* BaSb2O4 [C2/m]: r²SCAN+rVV10 average volume of barium atoms by Bader partitioning 24.7 Å3, average volume of antimony atoms by Bader partitioning 26.8 Å3, average volume of oxygen atoms by Bader partitioning 16.3 Å3